Calculated properties

| Crystal | Case | Functional | Remark | Result |
|---|---|---|---|---|
| model 2 of the SiO2/Si(001) interface | interstitial H (charge +1; 0.2 Å into the Si from the interface; nearest its centre are H at 0.0 Å, Si at 1.6 Å and Si at 1.7 Å) in a stack | PBEsol on HSE06 geometries | atoms' shifts narrowly missed their lab check; one small model of the interface; includes a wider rearrangement of the stack; atoms move off their sites | initial-state shift in the 2p binding energy of one silicon atom caused by the defect centered 1.6 Å away 0.90 eV; initial-state shift in the 2p binding energy of one silicon atom caused by the defect centered 1.7 Å away 0.95 eV; initial-state shift in the 1s binding energy of one oxygen atom caused by the defect centered 2.5 Å away 0.74 eV; defect-induced O 1s core-level binding energy shift (initial-state approximation, single atom at 2.6 Å from the defect centre, lower-valued of 2 groups there) 0.77 eV; initial-state O 1s core-level shift (CLS) in binding energy due to the defect for a single atom at 2.6 Å from its centre (higher in value of 2 inequivalent sites there) 0.85 eV; defect-induced Si 2p core-level binding energy shift (initial-state approximation, single atom at 3.0 Å from the defect centre, lower-valued of 2 groups there) 0.59 eV |
| 4H-SiC(11-20) with an overlayer of SiO2 | Si dangling bond (backed by three C) (charge +1; 1.1 Å into the 4H-SiC from the interface; nearest its centre are Si at 0.0 Å, C at 1.7 Å and C at 1.8 Å) in a stack | PBEsol on HSE06 geometries | atoms' shifts narrowly missed their lab check; one small model of the interface | defect-induced Si 2p core-level binding energy shift (initial-state approximation, single atom at 2.9 Å from the defect centre, lower-valued of 2 groups there) 0.56 eV; defect-induced Si 2p core-level binding energy shift (initial-state approximation, mean of 2 atoms at 2.9 Å from the defect centre, higher-valued of 2 groups there) 0.75 eV; initial-state shift in the 2p binding energy of one silicon atom caused by the defect centered 3.0 Å away 0.53 eV; mean initial-state Si 2p core-electron binding energy shift (ΔCEBE) induced by the defect on 2 atoms lying 3.2 Å from its centre 0.59 eV; mean initial-state C 1s core-electron binding energy shift (ΔCEBE) induced by the defect on 2 atoms lying 3.2 Å from its centre 0.59 eV; initial-state shift in the 1s binding energy of one carbon atom caused by the defect centered 3.3 Å away 0.45 eV |
| amorphous InGaZnO4 with an amorphous SiO2 overlayer (model #2) | O vacancy (charge 0; 4.4 Å into the amorphous SiO2 from the interface; nearest its centre are Si at 1.5 Å, Si at 1.5 Å and O at 2.5 Å) in a stack | PBEsol on HSE06 geometries | atoms' shifts narrowly missed their lab check; one small model of the interface | initial-state shift in the 2p binding energy of one silicon atom caused by the defect centered 3.6 Å away 0.07 eV; initial-state shift in the 2p binding energy of one silicon atom caused by the defect centered 4.0 Å away 0.03 eV; defect-induced O 1s core-level binding energy shift (initial-state approximation, single atom at 4.0 Å from the defect centre, lower-valued of 2 groups there) -0.03 eV; initial-state O 1s core-level shift (CLS) in binding energy due to the defect for a single atom at 4.0 Å from its centre (higher in value of 2 inequivalent sites there) 0.03 eV |
| SiO2 on (001)-oriented Si0.5Ge0.5 strained to match the silicon lattice | Si dangling bond (backed by one Ge, one O and one Si) (charge +1; 1.0 Å into the Si0.5Ge0.5 from the interface; nearest its centre are Si at 0.0 Å, O at 1.6 Å and Si at 2.3 Å) in a stack | PBEsol on HSE06 geometries | atoms' shifts narrowly missed their lab check; one small model of the interface; the alloy is an ordered stand-in | initial-state shift in the 2p binding energy of one silicon atom caused by the defect centered 3.9 Å away 0.29 eV; initial-state shift in the 1s binding energy of one oxygen atom caused by the defect centered 3.9 Å away 0.30 eV; mean initial-state O 1s core-electron binding energy shift (ΔCEBE) induced by the defect on 2 atoms lying 4.0 Å from its centre 0.28 eV; initial-state shift in the 2p binding energy of one germanium atom caused by the defect centered 4.0 Å away 0.27 eV |